Computed values

Crystal, Space group, System, Functional, Remark, Result
H3PO4-induced splitting of SiF3-OSi(OH)3 (SiO2 model cluster) at its Si–O bond under aqueous conditions, -, "associative path, 1 extra explicit water, 1 M etchant", LC-ωPBE-D3(BJ)/SMD//B3LYP-D4, this method missed its lab check, Gibbs energy of the product complex relative to the separated reactants (25 °C) 25.3 kJ/mol
Mg/Sn co-doped rocksalt GaN with 25% Mg and 25% Sn on the cation sites, -, "stress-free, Ga24Mg12Sn12N48 SQS supercell, one configuration", HSE06 on r²SCAN+rVV10 geometries, not checked against measurements, highest filled level relative to the wurtzite phase's (aligned at the anions) -0.31 eV; lowest empty level relative to the wurtzite phase's (aligned at the anions) 0.45 eV
(110)-oriented silicon with hydrogen surface termination outside the reaction site, -, "band of the Si-H stretch of SiH2 bonded to Ge and Si (2 modes per cell) at the reacting site after the step Si2H6(g) → Si2H5* + H* (at two bonded surface atoms (bare Si and bare Ge)), cell covering 1.3 square nanometres", r²SCAN+rVV10, not checked against measurements; the product may have lower forms, "infrared intensity (per cell, field normal to the surface) 12 km/mol"
Pt(111)/monoclinic HfO2(010)/Pt(111) stack, -, Pt atom (bonded to 1 N at 2.04 Å and 7 Pt at 2.66 to 2.96 Å; bonded to the added N; in the electrode's outer plane) at interstitial N (1.2 Å outside the electrode's outer plane) in a stack, r²SCAN ΔSCF, atoms' shifts narrowly missed their lab check; one small model of the interface, core-level Pt 4f binding-energy shift (relative to the same atom without the defect) 0.57 eV
amorphous SiOCN with 11% H (modelled as Si40O40N18C10H14), -, "reaction Si-O + HBr → Si-Br + H-O of one molecule with one Si-O bond, at one 1.61 Å bond picked as typical, with the attacked Si bonded to 2 O, 1 N and 1 C, and the leaving O to 2 Si at an angle of 152° to the bond", r²SCAN+rVV10, "barely checked against measurements; the glass is a bond-switching model; probably about 0.2 eV too low, to judge by coupled cluster on molecules; the attacked bond doesn't fully break", transition-state energy (relative to the free gas and the empty glass) 1.80 eV; activation barrier (from the molecule's lowest state beside the bond) 2.32 eV
cubic Y2O3, Ia-3, "Hf on Y's site next to Si on Y's site, charge -2, C1 symmetry, further mode above the host's phonon bands: the 2nd highest of 2, largest on an O with 3 Y as neighbours", r2SCAN meta-GGA, -, harmonic wavenumber 644 cm-1
amorphous ternary oxide containing indium and zinc in a mole ratio of 1 to 2, -, "O atom (bonded to 1 In and 3 Zn at 1.96 to 2.23 Å) (the higher in coupling of 2 such), defect-free, melt-quenched sample 4", LAK on r²SCAN geometries, such values missed their lab check; a learned potential made the glass, quadrupole coupling C_Q of ¹⁷O 2.62 MHz
amorphous ternary oxide containing indium and zinc in a mole ratio of 1 to 5, -, "O atom (bonded to 2 In and 2 Zn; 3.71 Å from the defect) at an O vacancy (charge 0; the missing O was bonded to 2 In and 2 Zn; nearest metals Zn at 1.7 Å, In at 1.9 Å, In at 2.3 Å, Zn at 2.3 Å and Zn at 2.9 Å)", LAK on r²SCAN geometries, such values missed their lab check; a learned potential made the glass; it may ionize in a larger cell, quadrupole coupling C_Q of ¹⁷O -2.51 MHz
short-circuited TaC(111)/Pca2_1-ZrO2(001)/TaC(111) heterostructure with each electrode terminated by its Ta plane, -, "d = 8 cation planes, B1-phase TaC strained to be commensurate with the film, one domain, abrupt junctions, P referred to the cubic fluorite parent phase", RPBE on r²SCAN+rVV10 geometries, the same calculation in r2SCAN+rVV10 missed its lab check; includes any change in the interface's bonding, change in the electron barrier on polarization switching (pointing away from the electrode minus toward it) -0.76 eV
Si/Ce co-doped tetragonal HfO2 (P42/nmc) with 3.12% Si and 3.12% Ce on the cation sites, -, "stress-free, Hf30SiCeO64 SQS supercell, one configuration", DFT-LDA, "not checked against measurements; the tetragonal cell is distorted, and is tetragonal only on average", shortest edge of the pseudocubic cell 5.011 Å; middle edge of the pseudocubic cell 5.032 Å; longest edge of the pseudocubic cell 5.139 Å
In_Al defect near the interface between amorphous Al2O3 and the amorphous InGaZn4O7 beneath it, -, "within a-Al2O3, 0.9 Å beyond interface 2, first shell of 5 O", HISS, one site in one model; shallow levels aren't counted, stable charge across the gap of amorphous InGaZn4O7 0.00 e
cubic copper, "Fm-3m, no. 225", "cleavage along a (100) plane doped with Ge at Cu sites, germanium sheet concentration 3.92/nm², equivalent to 1 in every 4 primitive planar cells, neutral supercell, split at an interlayer distance of 1.79 Å", r2SCAN meta-GGA, -, "rigid separation energy (at a rigid opening of 2.2 Å) 2.780 J/m²; rigid separation energy (rigidly separated, far apart) 3.069 J/m²"